DFT results

According to DFT (r2SCAN), NiPd2V (space group P4/mmm) has a lowest optical phonon at the zone centre (negative if imaginary) of 103.0 cm⁻¹.
At the hybrid DFT (HSE06) level, Zr4RhCu (space group Cmmm) shows a lowest optical phonon at the zone centre (negative if imaginary) of 86.89 cm⁻¹.
At the DFT (PBEsol) level, As2KTa (space group I-42d) shows a lowest optical phonon at the zone centre (negative if imaginary) of 15.68 cm⁻¹.
According to hybrid DFT (HSE06), PtS (platinum(II) sulfide) (space group P42/m) (-1.5% biaxial strain in the (001) plane) has a lowest optical phonon at the zone centre (negative if imaginary) of 86.58 cm⁻¹.
At the DFT (r2SCAN) level, As6Ga5In3P2 (space group R3m) (at 1 GPa) shows a lowest optical phonon at the zone centre (negative if imaginary) of 27.08 cm⁻¹.
According to DFT (r2SCAN), Cr2MnMo3V6 (space group Cmmm) (+2.4% uniaxial strain along [010]) has a lowest optical phonon at the zone centre (negative if imaginary) of 146.0 cm⁻¹.
According to vdW-DF2, L10 FeNi (space group P4/mmm) (+0.5% biaxial strain in the (110) plane) has a lowest optical phonon at the zone centre (negative if imaginary) of 169.7 cm⁻¹.
According to MACE-MPA-0 (machine-learned potential), BaSrIr4Ge4 (space group Cmmm) has a lowest optical phonon at the zone centre (negative if imaginary) of 70.49 cm⁻¹.
According to DFT (r2SCAN), W2IrNi (space group Pmm2) (+3% uniaxial strain along [100]) has a lowest optical phonon at the zone centre (negative if imaginary) of 91.11 cm⁻¹.
According to rVV10, 1T-platinum disulfide (-1.5% biaxial strain in the (10-10) plane) has a lowest optical phonon at the zone centre (negative if imaginary) of 274.6 cm⁻¹.
At the DFT (r2SCAN) level, Al4NbTi (space group F-43m) shows a lowest optical phonon at the zone centre (negative if imaginary) of 129.1 cm⁻¹.
According to SevenNet-l3i5 (machine-learned potential), TaTiZn4 (space group Pmmm) has a lowest optical phonon at the zone centre (negative if imaginary) of 80.99 cm⁻¹.
At the DFT (PBEsol) level, MgPt2Si2 (space group C2/m) shows a lowest optical phonon at the zone centre (negative if imaginary) of 99.52 cm⁻¹.
At the DFT (PBEsol) level, Ag4BaSb2 (space group R-3m) shows a lowest optical phonon at the zone centre (negative if imaginary) of 38.07 cm⁻¹.
At the PET-MAD-S 1.6 (machine-learned potential) level, Cd5HgS5Se (space group P3m1) shows a lowest optical phonon at the zone centre (negative if imaginary) of 19.68 cm⁻¹, a mean lattice thermal conductivity at 300 K of 1.736 W/(m K), a lattice thermal conductivity across the c axis at 300 K of 2.188 W/(m K), a lattice thermal conductivity along the c axis at 300 K of 0.832 W/(m K) and a mean lattice thermal conductivity at 300 K with a single isotope of each element of 1.784 W/(m K).
According to DFT (r2SCAN), Cd6Se3Te4Zn (space group R3m) has a lowest optical phonon at the zone centre (negative if imaginary) of 17.13 cm⁻¹.